rev-vdW-DF2 run on atomic iodine adsorbed on the Si-terminated (110) surface of Mo₃Si with 17.7 preadsorbed molybdenum atoms per nm², 1.35 nm² cell finished: Bader charge on the adsorbate (net) = -0.45 e, change in work function due to adsorption = 0.10 eV, highest harmonic wavenumber of the adsorbate = 127 1/cm
LAK on r2SCAN geometries run on a-Ga-Zn-O (cation ratio Ga:Zn = 1:2), O atom (neighbours Ga at 1.82 Å (which has 3 O), Zn at 1.97 Å (5 O), Zn at 2.04 Å (4 O); 2.98 Å from the defect) at an O vacancy holding one H (charge 0; as H on metal; the missing O was bonded to 1 Ga and 2 Zn; nearest metals Zn at 1.2 Å, Ga at 1.7 Å, Zn at 2.5 Å, Zn at 3.3 Å and Ga at 3.4 Å) (remark: a learned potential made the glass; it may ionize in a larger cell; this form is never the stable one in HSE06) finished: s-orbital spin population in the atom's PAW sphere = 0.006 electrons, p-orbital spin population in the atom's PAW sphere = 0.062 electrons
transition-state theory on HSE06//r2SCAN+rVV10 with r2SCAN+rVV10's prefactor run on single V atom adsorbed on clean AlN(101̄0) (remark: the same calculation in r2SCAN+rVV10 missed its lab check on barriers; assumes that the spin changes freely along the path; the prefactor is assumed, and may be tenfold off) finished: hopping rate per path in the easiest direction at 25 °C = 1.9e+06 s⁻¹, hopping rate per path in the easiest direction at 100 °C = 4.8e+07 s⁻¹, hopping rate per path in the easiest direction at 250 °C = 1.9e+09 s⁻¹, hopping rate per path in the easiest direction at 400 °C = 1.4e+10 s⁻¹
RPBE//r2SCAN+rVV10 run on H-terminated Ge(001)-(2×1), reaction Si3H8(g) + H* → Si2H5* + SiH4(g) (exchange with a surface group; the molecule's Si atom gives one of its own H atoms to the leaving group, and takes the surface's) at a surface Ge atom, 2.56 nm² cell (remark: not checked against measurements) finished: adsorption energy before reaction, E(adsorbed) − E(separated) = 0.43 eV, net reaction energy including product desorption, from separated reactants to separated products = -0.06 eV, energy of reaction from isolated reactants to adsorbed products, before any product desorbs = 0.08 eV, energy cost of desorbing the gaseous product from the surface = -0.14 eV
r2SCAN on r2SCAN+rVV10 geometries run on clean (101̄0) surface of β-Si₃N₄, Cl atom (bonded to B, and to Si of the surface; one of 2 alike) of intact adsorbed BCl3, coverage 0.76 per nm² (remark: at best metastable, as a reacted form is lower; a bond of the surface opens) finished: ground-state Bader charge of Cl = -0.68 e, final-state Bader charge of Cl, including the core-hole charge = 0.00 e, Bader electron gain ΔN of the adsorbate in response to core ionization (overestimates the transferred charge) = 0.22
DD-r2SCAN run on 3C-SiC in F4̄3m, Sc_Si, net spin 1 μB at charge 0 and 0 μB at charge -1 finished: trap level Et − Ev (0/−1) = 0.73 eV, trap depth Ec − Et (0/−1) = 1.87 eV [observed: SiC (6H, P63mc): defect level above the valence band 0.24 eV (for Sc, acceptor, thermal ionisation)]
RPBE run on AlCo in Pm3̄m, under a constant hydrostatic pressure of 4 GPa, in shear on (110) along [001], other stresses relaxed, stress and strain counted from the hydrostatic state (remark: not checked against measurements) finished: ideal shear strength (ISS) taken as the first peak in true stress = 22.0 GPa, shear strain (engineering) at peak stress = 28 %
DFT-r2SCAN run on zircon-type ZrSiO₄, Pdᵢ finished: r_min(Pd–O), charge state q = +4 = 1.97 Å, r_min(Pd–O), charge state q = +3 = 1.96 Å, r_min(Pd–O), charge state q = +1 = 2.04 Å, r_min(Pd–O), charge state q = 0 = 2.06 Å, r_min(Pd–Si), charge state q = -2 = 2.22 Å, r_min(Pd–Si), charge state q = -3 = 2.22 Å
r2SCAN ΔSCF on r2SCAN+rVV10 geometries run on (001)-oriented anatase TiO₂ after surface hydroxylation (4.7 × 10¹⁴ terminal OH groups/cm²), surface O atom (bonded to Ti, and to Al of the adsorbate; 0.1 Å below the adsorbate-free surface's top heavy atom) beside the adsorbed product of the step O-H* + AlMe2(OiPr) → O-AlMe(OiPr)* + CH4, coverage 0.78 per nm² (remark: its lab check passed, but had no case like this; the real surface's full reconstruction is left out; the product may have lower forms) finished: O 1s binding energy (referenced to the vacuum level of the adsorbate-free surface, calibrated to one measured line) = 535.52 eV, XPS chemical shift of O 1s from the substrate component = -0.13 eV, O 1s BE shift from the substrate line (initial-state part only) = -0.79 eV, relaxation contribution to the O 1s chemical shift with respect to the substrate peak = 0.66 eV
LAK ΔSCF on r2SCAN geometries run on a-Ga-Zn-O (cation ratio Ga:Zn = 2:1), hydroxyl's O at an O vacancy holding two H (charge +2) (remark: a learned potential made the glass; some sites include a lasting rearrangement of the glass) finished: 1σ width of the O 1s core-level shift (CLS) distribution for 8 sites = 0.49 eV
r2SCAN on HSE06 geometries run on hexagonal GaN, S_N–Mn_Ga complex, charge +1, spin 2, about Cs symmetry, nucleus: Ga with 4 N at 1.92 to 1.97 Å, 2.87 Å from the atom with the most spin, mean of 2 alike (remark: the isotropic part lacks core polarization; in a test radical the isotropic part was over 25% off the all-electron value) finished: isotropic hf interaction constant a of ⁶⁹Ga = 14.0 MHz, b(⁶⁹Ga) (axial hf term, A∥ = a + 2b) = 1.07 MHz
DFT-r2SCAN run on h-BN, B_N, net spin 0 μB at charge 0 and 1 μB at charge -1 (remark: such energies were too low in their lab check) finished: vertical luminescence energy for conduction-band electron capture, initial defect charge 0 = 1.68 eV, vertical optical ionization energy, electron to the conduction band, initial charge state -1 = 2.44 eV, vertical luminescence energy for valence-band hole capture, initial defect charge -1 = 2.34 eV, Franck-Condon photoionization energy for hole release from charge 0 = 3.10 eV